{"compound": "H interstitial in low-density amorphous InGaZnO4 (4.75 g/cm³)", "system": "N = 168 atoms, sample 1", "method": "HSE06", "remark": "a learned potential made the glass; the activation energy is too high, to judge by measurements", "E_m (long-range, from the deepest site), q = +1 [eV]": 1.21}